Simulation summary

Crystal  System  Functional  Remark  Result
amorphous oxide of In and Ga in the atomic ratio 1:2  O atom (bonded to 4 In; 3.52 Å from the defect) at an O vacancy (charge +2; the missing O was bonded to 1 In and 2 Ga; nearest metals Ga at 2.1 Å, Ga at 2.4 Å, Ga at 2.8 Å, In at 3.2 Å and Ga at 3.4 Å)  LAK on r²SCAN geometries  such values missed their lab check; a learned potential made the glass; includes a lasting rearrangement of the glass  electric quadrupole coupling constant C_Q of the O-17 nucleus 2.34 MHz
amorphous oxide of Ga and Zn in the atomic ratio 5:1  O atom (bonded to 3 Ga; 2.46 Å from the defect) at an O vacancy (charge 0; the missing O was bonded to 3 Ga; nearest metals Ga at 1.5 Å, Ga at 1.7 Å, Ga at 2.9 Å, Ga at 3.0 Å and Zn at 3.5 Å)  LAK on r²SCAN geometries  such values missed their lab check; a learned potential made the glass  electric quadrupole coupling constant C_Q of the O-17 nucleus 5.41 MHz
amorphous oxide of In and Zn in the atomic ratio 1:1  O atom (bonded to 3 In and 1 Zn; 3.79 Å from the defect) at interstitial H (charge +1; as a hydroxyl; nearest metals In at 2.6 Å, In at 2.7 Å, In at 2.8 Å, Zn at 3.0 Å and In at 3.1 Å)  HSE06 on r²SCAN geometries  such values missed their lab check; a learned potential made the glass  electric quadrupole coupling constant C_Q of the O-17 nucleus -2.11 MHz
amorphous 1:2:1 indium-gallium-zinc oxide  O atom (bonded to 2 In and 1 Zn at 1.98 to 2.10 Å), melt-quench model no. 5, without defects  r²SCAN with semicore states  such values missed their lab check; a learned potential made the glass  electric quadrupole coupling constant C_Q of the O-17 nucleus 5.65 MHz
amorphous oxide of Ga and Zn in the atomic ratio 2:1  O atom (bonded to 1 Ga and 2 Zn; 3.79 Å from the defect) at an O vacancy holding two H (charge 0; as two H on metals; the missing O was bonded to 3 Ga; nearest metals Ga at 1.8 Å, Ga at 2.1 Å, Ga at 2.2 Å, Zn at 3.4 Å and Ga at 3.5 Å)  r²SCAN  such values missed their lab check; a learned potential made the glass  electric quadrupole coupling constant C_Q of the O-17 nucleus 5.70 MHz; quadrupole asymmetry parameter η 0.62
amorphous oxide of In and Ga in the atomic ratio 3:1  O atom (bonded to 1 In and 2 Ga; 3.34 Å from the defect) at interstitial H (charge -1; as H on metal; nearest metals Ga at 1.6 Å, Ga at 2.9 Å, In at 2.9 Å, In at 3.0 Å and Ga at 3.2 Å)  HSE06 on r²SCAN geometries  such values missed their lab check; a learned potential made the glass; usually not the lowest form at this charge  electric quadrupole coupling constant C_Q of the O-17 nucleus 4.81 MHz
amorphous oxide of In and Ga in the atomic ratio 2:1  O atom (bonded to 2 In and 1 Ga; 2.97 Å from the defect) at interstitial H (charge -1; as a hydroxyl; nearest metals In at 2.6 Å, In at 2.8 Å, In at 2.8 Å, In at 2.8 Å and Ga at 2.8 Å)  HSE06 on r²SCAN geometries  such values missed their lab check; a learned potential made the glass; metals trap two of the electrons, and in HSE06 such forms are almost never as stable as charge +1; includes a lasting rearrangement of the glass; the sign means little, as η is near 1  electric quadrupole coupling constant C_Q of the O-17 nucleus 3.62 MHz
amorphous oxide of In and Zn in the atomic ratio 5:1  O atom (bonded to 3 In and 1 Zn; 2.61 Å from the defect) at an O vacancy (charge +2; the missing O was bonded to 2 In and 1 Zn; nearest metals Zn at 2.1 Å, In at 2.5 Å, In at 2.5 Å, Zn at 2.6 Å and In at 3.4 Å)  HSE06 on r²SCAN geometries  such values missed their lab check; a learned potential made the glass  electric quadrupole coupling constant C_Q of the O-17 nucleus 2.05 MHz
amorphous 2:3:1 indium-gallium-zinc oxide  O atom (bonded to 3 In and 1 Zn at 2.09 to 2.24 Å), melt-quench model no. 7, without defects  r²SCAN with semicore states  such values missed their lab check; a learned potential made the glass  electric quadrupole coupling constant C_Q of the O-17 nucleus -3.86 MHz
amorphous 3:2:1 indium-gallium-zinc oxide  O atom (bonded to 1 In, 1 Ga and 1 Zn; 3.85 Å from the defect) at interstitial H (charge -1; as H on metal; nearest metals In at 1.8 Å, In at 2.2 Å, Zn at 2.8 Å, In at 3.2 Å and Ga at 3.4 Å)  LAK on r²SCAN geometries  such values missed their lab check; a learned potential made the glass; usually not the lowest form at this charge  electric quadrupole coupling constant C_Q of the O-17 nucleus 3.41 MHz
amorphous oxide of In and Zn in the atomic ratio 1:2  O atom (bonded to 2 In and 2 Zn; 3.42 Å from the defect) at an O vacancy holding two H (charge 0; as two H on metals; the missing O was bonded to 2 In and 1 Zn; nearest metals Zn at 1.8 Å, In at 1.9 Å, In at 2.4 Å, In at 3.1 Å and Zn at 3.6 Å)  LAK on r²SCAN geometries  such values missed their lab check; a learned potential made the glass  electric quadrupole coupling constant C_Q of the O-17 nucleus 1.32 MHz
amorphous Ga₂O₃  O atom (bonded to 3 Ga; 2.94 Å from the defect) at interstitial H (charge -1; as a hydroxyl; nearest metals Ga at 2.4 Å, Ga at 2.5 Å, Ga at 2.7 Å, Ga at 2.9 Å and Ga at 3.2 Å)  r²SCAN  such values missed their lab check; a learned potential made the glass; metals trap two of the electrons; includes a lasting rearrangement of the glass  electric quadrupole coupling constant C_Q of the O-17 nucleus 6.18 MHz; quadrupole asymmetry parameter η 0.15
amorphous oxide of In and Ga in the atomic ratio 1:1  O atom (bonded to 1 In and 2 Ga; 2.62 Å from the defect) at interstitial H (charge +1; as a hydroxyl; nearest metals Ga at 2.4 Å, Ga at 2.5 Å, In at 2.6 Å, In at 2.6 Å and In at 2.7 Å)  r²SCAN  such values missed their lab check; a learned potential made the glass  electric quadrupole coupling constant C_Q of the O-17 nucleus 6.10 MHz; quadrupole asymmetry parameter η 0.14
amorphous oxide of Ga and Zn in the atomic ratio 1:5  O atom (bonded to 1 Ga and 3 Zn; 2.96 Å from the defect) at an O vacancy with one H 2.1 Å away (charge -1; as H on metal; the missing O was bonded to 1 Ga and 2 Zn; the metals nearest to the vacant site are Ga at 1.4 Å, Zn at 1.7 Å, Zn at 1.7 Å, Zn at 2.9 Å and Ga at 3.2 Å)  HSE06 on r²SCAN geometries  such values missed their lab check; a learned potential made the glass; metals trap two of the electrons, and in HSE06 such forms are almost never as stable as charge +1  electric quadrupole coupling constant C_Q of the O-17 nucleus 2.81 MHz
amorphous 2:1:1 indium-gallium-zinc oxide  O atom (bonded to 2 In, 1 Ga and 1 Zn at 1.91 to 2.41 Å), melt-quench model no. 8, without defects  LAK on r²SCAN geometries  such values missed their lab check; a learned potential made the glass  electric quadrupole coupling constant C_Q of the O-17 nucleus -1.93 MHz
amorphous oxide of In and Zn in the atomic ratio 2:1  O atom (bonded to 4 In; 3.32 Å from the defect) at interstitial H (charge +1; as a hydroxyl; nearest metals Zn at 2.4 Å, In at 2.6 Å, Zn at 2.8 Å, In at 2.9 Å and In at 2.9 Å)  LAK on r²SCAN geometries  such values missed their lab check; a learned potential made the glass  electric quadrupole coupling constant C_Q of the O-17 nucleus 2.14 MHz